First-principles data

AlLa3Ge (Pm-3m) / PET-OMat-S (machine-learned potential) / lowest q = 0 optical phonon frequency ν_opt (minus sign if imaginary) -66.96 cm^-1
GeSiN2O (Cm), (100) plane strained biaxially by -0.8% / PBE / cell volume per atom 13.1 Å³/atom
Pb2CrO4 (I41/acd) / r2SCAN / max. atomic spin moment ms 2.400 μ_B
CoIr (R-3m), uniaxial strain ∥ [11-20]: +2.4% / LDA / N(E) within ~0.4 eV of EF 1.302 states/eV per atom / max. atomic spin moment ms 1.335 μ_B / uniaxial stress σ (positive in tension) 11.28 GPa
Cd2PdLi (Fm-3m), at 5 gigapascals / SCAN / cell volume per atom 16.0 Å³/atom
B2 AlCo (Pm-3m) / EAM (force field) / modulus of rigidity (Hill average) 30.34 GPa / Young's modulus (Voigt–Reuss–Hill average) 84.51 GPa / c11 140.6 GPa / c12 126.8 GPa / c44 71.42 GPa; vs observed: Young's modulus 294 GPa (B2)
TiV3O8 (P2/m) / AM05 / N(E) within ~0.4 eV of EF 0.497 states/eV per atom / spin polarization around the Fermi energy 75.37 % / max. atomic spin moment ms 0.917 μ_B
ordered Mg0.4Zn0.6O (Cm), (001) plane strained biaxially by -1% / rigid-ion Morse (force field) / E_strain 0.839 meV/atom / half-trace of the in-plane stress tensor (compression negative) -1.159 GPa